1. BrCsO4 (I41/amd), neutral O vacancy, 24-atom supercell, referenced to the pure elements: TM defect formation enthalpy ΔH_f -0.48 eV
2. B2 VRu (Pm-3m), Ir substituting for V, 1 in 16: SCAN+rVV10 N(E) within ~0.4 eV of E_F 1.087 states/eV per atom
3. GeSi4Sn (I-4m2), Bi substituting for Sn, sublattice concentration 1/5: DFT (LDA) (remark: doubtful: it includes the strain energy of another functional's geometry) substitutional energy 1.01 eV
4. C2OTi6 (P42/mnm): r²SCAN+D3(BJ)-ATM N(E) within ~0.4 eV of E_F 0.519 states/eV per atom